Calculated properties

compound & symmetry & case & functional & remark & result \\
\hline
zeta-niobium pentoxide & - & Al interstitial & DD-RSH-CAM & this charge state isn't settled & distance from the Al atom to its nearest neighbour, O (charge +3) 1.85 Å; distance from the Al atom to its nearest neighbour, O (charge +2) 1.84 Å \\
SiGe (F-43m) at 6.25% Sn occupancy of the Si site (1.5×10²¹ Sn atoms per cm³) & - & ordered alloy, periodic dopants in charge state q = 0, undoped lattice parameters from r2SCAN, w/o SOC & TASK on r2SCAN geometries & not checked against measurements & energy of the conduction valley at L relative to the band edge (undoped host) 0.541 eV; change on doping in the energy of the conduction valley at L relative to the band edge 0.030 eV \\
SiO2 on Si(110) (model 2) & - & Si atom (bonded to 4 O at 1.61 to 1.63 Å; 4.4 Å into the amorphous SiO2 from the interface) in a stack & HSE06 & one small model of the interface & intrinsic-atomic-orbital (IAO) charge of Si (ground state) 1.84 e \\
hydroxylated monoclinic ZrO$_2$ ($\bar{1}$11) surface with a bridging OH density of 4.5 nm⁻² & - & reaction MoOCl4 → MoOCl3* + Cl*, surface cell area 1.33 nm² & r2SCAN+rVV10 & - & Mo-O distance at the transition state (a bond that the reaction forms) 1.94 Å; Cl-Zr distance at the transition state (a bond that the reaction forms) 2.60 Å; Mo-Cl distance at the transition state (a bond that the reaction breaks) 3.35 Å; lower bound on the transition state's imaginary frequency 67 cm-1 \\
hydroxylated α-Al$_2$O$_3$(0001) surface with 15.3 bridging OH groups per nm² & - & band of the O-H stretch of OH bonded to two Al (the lower in wavenumber of 2 such; one mode per cell) at the reacting site before the step O-H* + SiH3(NSi2H6) → O-SiH3* + disilazane, 1.4 nm² surface cell & PBEsol & not checked against measurements & infrared intensity (per cell, field normal to the surface) 7.0 km/mol \\
amorphous indium gallium zinc oxide with an atomic ratio of In:Ga:Zn = 3:1:2 & - & Ga atom (bonded to 4 O; 3.91 Å from the defect) at an O vacancy holding one H (charge +1; as H on metal; the missing O was bonded to 3 In; nearest metals In at 2.0 Å, In at 2.0 Å, In at 2.2 Å, Ga at 3.5 Å and Zn at 3.7 Å) & HSE06 on r2SCAN geometries & such values missed their lab check; a learned potential made the glass & quadrupole coupling C_Q of ⁷¹Ga -17.6 MHz \\
CH$_3$C(CH$_3$)NH on Al-terminated Al$_3$Ta(110) & - & - & r2SCAN+rVV10//rev-vdW-DF2 & the same calculation in rev-vdW-DF2 missed its lab check & adsorption energy (negative if bound) -1.35 eV; formation energy (against CH4(g), NH3(g) and H2(g)) 2.17 eV \\
electron-impact ion-pair formation from gas-phase FeH(CO) giving Fe(CO)⁺ and H⁻ & - & - & r2SCAN-D4//ωB97X-D3(BJ) & not checked against measurements & thermochemical threshold energy at 0 K 9.49 eV \\
C2H4 adsorbed on Al-terminated Al3Ti(110) & - & - & detailed balance with unit sticking on rev-vdW-DF2 & this method missed its lab check on binding energies & log10 of the desorption rate constant in s⁻¹ (200 °C) 12.0; log10 of the desorption rate constant in s⁻¹ (300 °C) 12.8; log10 of the desorption rate constant in s⁻¹ (400 °C) 13.4 \\
zinc oxide & P6$_3$mc & substitutional Mg solute on the Zn site at the (0001) growth fault (I1), defect charge of 0 & PBEsol on r2SCAN geometries & not checked against measurements & segregation energy (on the site nearest the fault plane, negative if bound) 0.004 eV; segregation energy (on the lowest site near the fault, negative if bound) 0.000 eV \\
aqueous C$_4$H$_3$O$_4$⁻ ion & - & singlet, protonated at carboxyl O; ligand, in any protonation state: maleate & B3LYP-D4/C-PCM with no outer waters & - & O-H bond length of the most positive H 0.976 Å; zero-point energy 181.4 kJ/mol \\
an adlayer of atomic Al on Al-terminated Ni2Al3(10-11) & - & 1.21 nm² cell & RPBE//rev-vdW-DF2 & not checked against measurements & mean formation energy per adsorbate (0.8 per nm², against Al(s)) -0.10 eV; mean formation energy per adsorbate (2.5 per nm², against Al(s)) -0.18 eV; mean formation energy per adsorbate (4.1 per nm², against Al(s)) -0.12 eV \\
indium gallium oxide (amorphous, 1 In per 5 Ga) & - & O atom (bonded to 2 In and 1 Ga; 3.49 Å from the defect) at interstitial H (charge -1; as H on metal; nearest metals Ga at 1.5 Å, Ga at 2.8 Å, Ga at 3.1 Å, Ga at 3.3 Å and In at 3.4 Å) & r²SCAN & not checked against measurements; a learned potential made the glass; usually not the lowest form at this charge; without the cell's charged background, about 0.2 eV higher per unit of positive charge; with the core hole its sign may differ & initial-state O 1s binding-energy shift (relative to its element's mean in the defect-free film) -0.49 eV; initial-state O 1s binding-energy shift (relative to the same atom without the defect) -0.05 eV \\
the reaction CHCHCC(C)O* + O* → CCHCC(C)O* + OH* on Ir(211) & - & - & optB88-vdW//rev-vdW-DF2 & the same calculation in rev-vdW-DF2 missed its lab check & activation barrier from the separately adsorbed reactants 2.09 eV \\
amorphous indium gallium zinc oxide with an atomic ratio of In:Ga:Zn = 4:2:3 & - & In atom (bonded to 5 O; 3.36 Å from the defect) at an O vacancy (charge +2; the missing O was bonded to 2 In and 2 Zn; nearest metals In at 2.2 Å, Zn at 2.3 Å, Zn at 2.4 Å, In at 2.5 Å and In at 3.4 Å) & HSE06 on r2SCAN geometries & such values missed their lab check, which had only other elements; a learned potential made the glass & quadrupole coupling C_Q of ¹¹⁵In 120 MHz \\
single Co impurity in hydrogenated a-SiC with 42% H & - & in the 0 charge state, mean over the most stable site of each cell & r2SCAN+rVV10 on r2SCAN geometries & not checked against measurements; the glass is a bond-switching model; the glass settled further in some cells & solution energy (against bulk Co) 1.43 eV; solution energy (against a free Co atom) -3.46 eV \\
nitrogen substituting for oxygen in amorphous indium gallium zinc oxide (In:Ga:Zn = 1:1:2) & - & O site, first shell in the undefected cell: 2 Zn at 1.97, 2.07 Å + 2 In at 2.13, 2.29 Å & HISS & a learned potential made the glass; not checked against measurements, and a related check on crystals missed; a single hole may be bound too weakly; one site in one model & effective correlation energy U 0.15 eV \\
reaction Ti(Cp)* → Ti* + (Cp)* on Si-terminated C54-TiSi2(111) & - & - & r2SCAN+rVV10//rev-vdW-DF2 & the same calculation in rev-vdW-DF2 missed its lab check & activation barrier from the adsorbed reactant 2.35 eV \\
amorphous In-Ga-Zn oxide (In:Ga:Zn = 2:1:1) & - & O atom (bonded to 1 In, 1 Ga and 1 Zn at 1.82 to 2.09 Å), defect-free, quenched sample 1 & r2SCAN with semicore states & such values missed their lab check; a learned potential made the glass & quadrupole coupling C_Q of ¹⁷O 5.57 MHz \\
bilayer of a-HfO$_2$ on top of a-SiO$_2$ & - & Si atom (bonded to 1 H at 1.59 Å and 4 O at 1.64 to 1.81 Å; bonded to the added H; 2.4 Å into the amorphous SiO2 from the interface) at interstitial H (charge -1; 0.9 Å into the amorphous SiO2 from the interface) in a stack & HSE06 & one small model of the interface & intrinsic-atomic-orbital (IAO) charge of Si (ground state) 1.65 e \\
the aqueous cleavage of the Si-N bond of Si(NHSiH3)(NH2)2-NH2 (a cluster model of silicon nitride) by HF with H3O⁺ & - & 3 further explicit waters, etchant at 1 mol/L, its parts already together, associative path & r2SCAN-D4/SMD//B3LYP-D4 & this method missed its lab check; the change with temperature is unreliable; ωB97M-V's Si-N barriers are far below those from measured etch rates & log10 of the Eyring rate per bond in s⁻¹ (80 °C, 1 mol/L of preassociated etchant) 8.0 \\
interstitial H in amorphous InGaZnO4 of low density (5.53 g/cm³) & - & 168-atom sample no. 3, Fermi level at the conduction band minimum, against ½H2 & HISS & a learned potential made the glass; not checked against measurements & formation energy at the most stable site (charge +1) -0.48 eV; formation energy at the most stable site (charge -1, counting only the hydride at -1) 0.21 eV \\
alpha-quartz silica & - & As–B complex ($\mathrm{As_{Si}}$–$\mathrm{B_{Si}}$), charge +1, spin 1/2, about C1 symmetry, nucleus: Si with 4 O at 1.60 to 1.65 Å, 3.32 Å from the atom with the most spin & DD-PBE0 on HSE06 geometries & HSE06, which gave the structure, may spread the hole too far; the isotropic part lacks core polarization & isotropic ²⁹Si hyperfine coupling a 13.5 MHz; axial ²⁹Si hyperfine coupling b (A∥ = a + 2b) -0.36 MHz \\
reactant adduct in the vapor-phase ligand-exchange step MoCl$_4$ + AlH(CH$_3$)$_2$ → MoHCl$_3$ + Al(CH$_3$)$_2$Cl & - & triplet multiplicity & PW6B95-D3(BJ)//ωB97X-D3(BJ) & not checked against measurements & enthalpy at 298 K relative to the separated reactants -52.5 kJ/mol \\